Within r2SCAN+D3(BJ), α-tetrathiafulvalene (C6H4S4) (P = 8 GPa) is found to have a computed energy band gap of 0.75 eV.
Within r²SCAN, marcasite FeTe2 (Pnnm) is found to have a computed energy band gap of 0.40 eV. When FeTe2 (Pnnm) is measured, the band gap is 0.92 eV (marcasite, polycrystal, thermal gap, from data above 600 K).